A Ga atom (with a share of the trapped electrons; neighbours O at 1.84, 1.95 and 1.95 Å; nearest metal Ga at 2.41 Å; 2.42 Å from the defect) at interstitial H (charge -1; as a hydroxyl; nearest metals Ga at 2.3 Å, Ga at 2.4 Å, Ga at 2.4 Å, Ga at 2.9 Å and Ga at 3.0 Å) in amorphous Ga-Zn oxide (Ga:Zn = 5:1) was studied in HSE06 ΔSCF on r²SCAN geometries (remark: not checked against measurements; a learned potential made the glass; metals trap two of the electrons, and in HSE06 such forms are almost never as stable as charge +1; without the cell's charged background, about 0.2 eV higher per unit of positive charge), where its E_B(Ga 2p) − ⟨E_B(Ga 2p, defect-free film)⟩ equals -0.91 eV.
the rock-salt MgO Σ3 (55-1)/(117)[1-10] asymmetric tilt grain boundary was studied in HSE06 (remark: not checked against measurements), where its work of separation equals 1.79 J/m².
Within r²SCAN+rVV10//rev-vdW-DF2, decomposition of adsorbed SiCl2(CH3)2 to adsorbed SiCl2CH3 and adsorbed CH3 on the W(110) surface (remark: the same calculation in rev-vdW-DF2 missed its lab check; a lower path, on which other bonds change too, may exist) is found to have a barrier height from the adsorbed reactant to the transition state of 0.69 eV and a transition-state energy relative to the gas-phase reactant of -0.15 eV.
A surface O atom (bonded to H, and to P of the adsorbate; donating an H bond to O; 2.2 Å above the adsorbate-free surface's top heavy atom) beside reacted PF5 (split into F4HOP (with OH from the slab, with no bond to the surface) and F (on Al)) on hydroxylated (0001) surface of α-Al2O3 with a bridging OH density of 15.3 nm⁻² (surface concentration Γ = 0.73 nm⁻²) was studied in r²SCAN+rVV10 (remark: other products may be lower), where its O–H bond length equals 1.03 Å, its bond length between surface O and adsorbate P equals 1.54 Å and its d(H···O) of the donated H-bond equals 1.54 Å.
Ir on Sc's site in L12 Al3Sc in Pm-3m was studied in RPBE (remark: not checked against measurements), where its lowest eigenvalue of the elastic dipole tensor (positive for lattice expansion) equals -3.1 eV, its middle principal value of the elastic dipole tensor P_ij (positive = expands the crystal) equals -3.1 eV and its largest eigenvalue of the defect force-dipole tensor (positive when the defect expands the lattice) equals 3.3 eV.
Within scalar-relativistic MP2, a pair of neutral P and Ni atoms in vacuum (lowest unrestricted SCF solution located) (remark: less sure, as one determinant describes the pair poorly; unlike r2SCAN's) is found to have a N_α − N_β at R = 1.5 Å of 3.
An O atom (bonded to 2 In and 1 Ga; 2.54 Å from the defect) at an O vacancy (charge +2; the missing O was bonded to 2 In and 2 Zn; nearest metals Zn at 2.1 Å, In at 2.3 Å, In at 2.4 Å, Zn at 2.6 Å and Ga at 3.2 Å) in InGaZnO4 with an amorphous structure was studied in r2SCAN (remark: not checked against measurements; a learned potential made the glass; without the cell's charged background, about 0.2 eV higher per unit of positive charge; with the core hole its sign may differ), where its O 1s BE shift (initial state only) vs. mean O BE of the defect-free film equals 0.08 eV and its ΔE_B(O 1s, initial state) with respect to the same site in the defect-free cell equals 0.61 eV.
An O atom (bonded to 3 In and 1 Ga; to 2 In and 1 Ga without the defect; 2.68 Å from the defect) at an O vacancy holding two H (charge 0; as two H on metals; the missing O was bonded to 1 In, 1 Ga and 2 Zn; nearest metals Ga at 1.9 Å, Zn at 2.1 Å, Zn at 2.1 Å, In at 2.4 Å and Zn at 3.3 Å) in amorphous In-Ga-Zn-O (In:Ga:Zn = 2:1:3) was studied in r2SCAN (remark: such values missed their lab check; a learned potential made the glass; the sign means little, as η is near 1), where its ¹⁷O quadrupole coupling C_Q (eQV_zz/h) equals 3.20 MHz and its asymmetry parameter of the nuclear quadrupole interaction equals 0.96.
The surface step with line direction [0001] on the (10-10) plane of Ru (elemental ruthenium) in P6_3/mmc (monolayer-high step on the unreconstructed (4-1-30) vicinal surface, 9.4 Å wide terraces with closely spaced top two planes, edge termination second lowest in PBEsol energy, with 5-fold coordinated Ru as its least coordinated atom) was studied in PBEsol (remark: the same calculation in r2SCAN+rVV10 missed its lab check), where its formation energy per step-edge period equals 1151 meV and its ledge energy per unit length equals 271.7 meV/Å.
the gas-phase dissociative electron attachment e⁻ + V(O)Me3 → VMe3 + O⁻ was studied in B2GP-PLYP-D3(BJ)//ωB97X-D3(BJ) (remark: not checked against measurements), where its E_th (thermochemical, 0 K) equals 5.95 eV.
Within harmonic transition-state theory on r²SCAN+rVV10//rev-vdW-DF2, the reaction N2H4* → 2 NH2* on Mo(321) (remark: the same calculation in rev-vdW-DF2 missed its lab check on barriers) is found to have a lg(k_fwd/s⁻¹) at 200 °C of 12.0, a lg(k_fwd/s⁻¹) at 300 °C of 12.3, a lg(k_fwd/s⁻¹) at 400 °C of 12.5, a log10 k_b (s⁻¹ per site, unit coverages) at 300 °C of -21.3 and a log10 of the reactive uptake coefficient per gas-surface collision at T = 300 °C of 0.0.
Within ωB97M-V/C-PCM//B3LYP-D4, the Si–O bond-breaking reaction of the OH⁻ anion with the silylated oxide or low-κ film model cluster SiF3-OSi(CH3)3 in water (1 M etchant, 3 more waters treated explicitly, associative channel) (remark: this method missed its lab check; the change with temperature is unreliable) is found to have a decadic logarithm of the Eyring–Polanyi rate per bond in s⁻¹ at 80 °C with etchant at 1 mol dm⁻³ of 2.1.
the elementary step (CH3)3CN* → CH3C(CH3)N* + CH3* over the Si termination of hexagonal MoSi2(10-11) was studied in RPBE//rev-vdW-DF2, where its barrier height from the adsorbed reactant to the transition state equals 1.98 eV.
Within transition-state theory on optB88-vdW//r²SCAN+rVV10, the reaction Ru(cymene)(chd) → Ru(cymene)* + chd (Ru(cymene)(chd) = (1,3-cyclohexadiene)(p-cymene)ruthenium) on β-Si3N4(0001) with surface group densities of 6.0 nm⁻² (OH) and 6.0 nm⁻² (NH) (1.50 nm² supercell, gas pressure 10 Pa) (remark: r2SCAN+rVV10 missed its lab check on sticking probabilities; a lower path may exist; from a constrained structure, not a true saddle; the slab has a lower form; with estimated vibrations) is found to have a lg(k/s⁻¹) for the reaction starting from the adsorbed state, 250 °C of -16.9.
Within r²SCAN+rVV10, a C atom (in C9H17N2O3Zr; bonded to 3 H and N; one of 4 alike) of the adsorbed product of the step O-Zr(C5H5)(NMe2)2* + O3 → O-Zr(NMe2)2(C5H5O3)* (earlier: ZrCp(NMe2)3 binds at O-H and loses NMe2 as HNMe2) on hydroxylated monoclinic ZrO2 (-111) facet with 4.5 μ-OH groups per nm² (surface concentration Γ = 0.75 nm⁻²) (remark: the product may have lower forms) is found to have a smallest bond length d(C–H) of 1.09 Å, a maximum bond distance r_max(C–H) of 1.10 Å, a C–N bond length of 1.46 Å and a vertical distance above the highest heavy atom of the adsorbate-free surface of 1.6 Å.
a pair of neutral Mn and Mo atoms in vacuum (lowest state identified, atoms colliding head-on, vs. initial relative kinetic energy) was studied in scalar-relativistic LDA (remark: not checked against measurements), where its turning-point distance for a collision energy of 1 eV equals 1.467 Å, its turning-point distance for a collision energy of 3 eV equals 1.424 Å, its turning-point distance for a collision energy of 10 eV equals 1.327 Å, its turning-point distance for a collision energy of 30 eV equals 1.185 Å, its turning-point distance for a collision energy of 100 eV equals 0.983 Å and its turning-point distance for a collision energy of 300 eV equals 0.791 Å.
F migration by the interstitial mechanism in NiAl in Pm-3m (under 1 bar each of HF and H2, as if the solution stayed dilute and no compound formed) was studied in PBEsol + harmonic transition-state theory on rescaled r²SCAN geometries and vibrations (remark: not checked against measurements), where its log₁₀[Φ/(atoms m⁻¹ s⁻¹)] at 100 °C equals -25.5, its log₁₀[Φ/(atoms m⁻¹ s⁻¹)] at 400 °C equals -6.1 and its log₁₀[Φ/(atoms m⁻¹ s⁻¹)] at 800 °C equals 3.0.
Within HSE06, Va_Si in diamond cubic elemental silicon in Fd-3m (charge +1, spin 1/2, about D2d symmetry, nucleus: Si with 4 Si at 2.35 to 2.37 Å, 5.96 Å from the atom with the most spin, mean of 8 alike) (remark: the ground state is unsure; may not be the lowest state of this charge; not fully relaxed; not the lowest state that a search found) is found to have a spin-up minus spin-down electron count in the atom's Voronoi cell of 0.007 electrons and a p-projected spin magnetization within the atom's PAW sphere of 0.003 electrons.
Within r2SCAN, P_Ni in orthorhombic nickel monosilicide in Pnma (remark: not checked against measurements) is found to have a V_rel of 8.6 Å3, a strain derivative of the formation energy under tensile biaxial strain in the (001) plane of 1 meV/% and a strain coefficient of the formation energy for uniaxial stress along [100], tension positive of 82 meV/%.
Within r²SCAN with semicore states, an In atom (bonded to 6 O at 2.08 to 2.27 Å) in amorphous In-Ga-Zn-O (In:Ga:Zn = 4:1:1) (pristine, quenched model 3) (remark: such values missed their lab check, which had only other elements; a learned potential made the glass) is found to have a ¹¹⁵In C_Q of 104 MHz.
Within PBE0-D3(BJ)/SMD//B3LYP-D4, H3O⁺-assisted hydrolysis of Si(OH)F2–CH3 (a cluster mimicking low-k organosilica) at the Si–C bond in water (1 M etchant, 3 more waters treated explicitly, associative channel) (remark: this method missed its lab check; in ωB97M-V/SMD it lies below a neighboring minimum, so is no barrier from that side; probably too high, as the hydronium must stay beside the bond) is found to have an activation free energy ΔG‡ from the isolated reactants to TS1 at 25 °C (H transfer with formation of the Si-O bond) of 67.5 kJ mol⁻¹.
Within r²SCAN with HSE06 band edges, Fe_Hf in ordered Hf0.5Zr0.5O2 in Cmmm (remark: a further charge may be stable; this method missed its lab check) is found to have a highest stable defect charge state of 1 e.
Within PBEsol ΔSCF on r²SCAN+rVV10 geometries, a C atom (in C10H18HfNO; bonded to H, 2 C and Hf; one of 5 alike) of the adsorbed product of the step O-Hf(C5H5)(NMe2)2* + iPrOH → O-Hf(C5H5)(NMe2)(OiPr)* + HNMe2 (earlier: HfCp(NMe2)3 binds at O-H and loses NMe2 as HNMe2) on α-cristobalite SiO2(101) with 4.9 single silanols per nm² (coverage 0.61 per nm²) (remark: its lab check passed, but had no case like this; the product may have lower forms) is found to have an E_B(C 1s) (adsorbate-free surface E_vac = 0, calibrated to one experimental line) of 290.24 eV.
Within PBEsol, B2 LuZn (r2SCAN-relaxed structure) is found to have a ρλ at constant λ of 10.5 ×10⁻¹⁶ Ω m².
the product complex of the gas-phase reaction MoOF4 + Si(OH)3(Si(OH)3) → MoO(Si(OH)3)F3 + SiF(OH)3 (singlet; second reactant: a molecular model of an oxygen vacancy, which is an Si-Si bond; surface modeled: silica) was studied in PBE0-D3(BJ)//ωB97X-D3(BJ) (remark: not checked against measurements), where its 298 K enthalpy referenced to the isolated reactants equals -139.8 kJ mol⁻¹.
gaseous Ti(SH)4 (name: tetrakis(sulfanyl)titanium) was studied in binary-encounter-Bethe (BEB) theory on Hartree-Fock orbitals with an ωB97M-V threshold (remark: not checked against measurements; Hartree-Fock's electronic state may differ from DFT's), where its σ_ion (total, electron impact, 70 eV) equals 18.5 Å², its σ_ion (total, electron impact, 100 eV) equals 17.5 Å², its σ_ion (total, electron impact, 200 eV) equals 13.3 Å², its σ_ion (total, electron impact, 500 eV) equals 7.54 Å² and its σ_ion (total, electron impact, 1000 eV) equals 4.51 Å².
Within ωB97M-V//ωB97X-D3(BJ), the reaction AlH3(NH3)⁺(g) → AlH2(NH3)⁺(g) + H(g) (remark: not checked against measurements) is found to have an energy of dissociation at 0 K of 0.30 eV.
A surface Ir atom (bonded to 9 Ir, and to N of the adsorbate; 0.1 Å above the adsorbate-free surface's top heavy atom) beside intact adsorbed aniline on bare Ir(111) (coverage 0.98 per nm²) was studied in r²SCAN on r²SCAN+rVV10 geometries, where its ground-state partial charge on Ir from Bader analysis equals 0.09 e and its Bader charge on core-ionised Ir, counting the hole's positive charge equals -0.06 e.
P42/mnm SnO2 with [W_Sn] = 1.7×10²¹ cm⁻³ (6.25% of Sn sites) (neutral dopants on a regular lattice, r2SCAN cell of the dopant-free crystal, SOC off) was studied in TASK on r²SCAN geometries (remark: not checked against measurements; dopant states pin the Fermi level, so the carrier count is an estimate), where its mean energy of the lowest majority-spin W d level in the conduction band (above the valence band edge) equals 3.45 eV, its bottom of the lowest majority-spin W d level in the conduction band (above the valence band edge) equals 3.38 eV, its top of the lowest majority-spin W d level in the conduction band (above the valence band edge) equals 3.50 eV, its lowest majority-spin W d-level occupancy in the CB equals 76 % and its share on W of the lowest majority-spin W d level in the conduction band equals 70 %.
Randomly distributed H_N substitutional defects in TaN (tantalum(III) nitride) in P-6m2 (2.9 defects per 100 lattice sites, i.e. 6% of the N sublattice) was studied in PBEsol, where its minimum H–H nearest-neighbor distance equals 3.78 Å, its minimum H–N nearest-neighbor distance equals 2.44 Å, its minimum H–Ta nearest-neighbor distance equals 1.98 Å, its minimum N–N nearest-neighbor distance equals 2.85 Å, its minimum N–Ta nearest-neighbor distance equals 2.18 Å and its minimum Ta–Ta nearest-neighbor distance equals 2.82 Å.
A Ga atom (bonded to 4 O; 3.61 Å from the defect) at interstitial H (charge -1; as H on metal; nearest metals In at 1.8 Å, In at 2.2 Å, Zn at 2.4 Å, In at 2.5 Å and In at 3.1 Å) in amorphous In-Ga-Zn-O (In:Ga:Zn = 4:2:3) was studied in r2SCAN (remark: not checked against measurements; a learned potential made the glass; usually not the lowest form at this charge; without the cell's charged background, about 0.2 eV higher per unit of positive charge; with the core hole its sign may differ), where its Ga 1s BE shift (initial state only) vs. mean Ga BE of the defect-free film equals 0.19 eV and its ΔE_B(Ga 1s, initial state) with respect to the same site in the defect-free cell equals -0.04 eV.
Within transition-state theory on r²SCAN+rVV10, the ligand transfer O* + SO2Cl2 → O-SO2Cl* + Cl*, which hands Cl to a top Zn atom (originally bonded to 3 O) on pristine wurtzite ZnO(10-10) (cell area 1.34 nm²) (remark: not checked against measurements) is found to have a log10 of the rate of passing over the activation barrier in s⁻¹ per available site, gas reactant at 1 Torr, 150 °C of 4.4, a log10 of the rate of passing over the activation barrier in s⁻¹ per available site, gas reactant at 1 Torr, 250 °C of 3.7, a log10 of the rate of passing over the activation barrier in s⁻¹ per available site, gas reactant at 1 Torr, 350 °C of 3.2, a log10 of the kinetic constant in s⁻¹ for the adsorbed molecule passing over the barrier at 150 °C of 7.1, a log10 of the kinetic constant in s⁻¹ for the adsorbed molecule passing over the barrier at 250 °C of 8.0 and a log10 of the kinetic constant in s⁻¹ for the adsorbed molecule passing over the barrier at 350 °C of 8.7.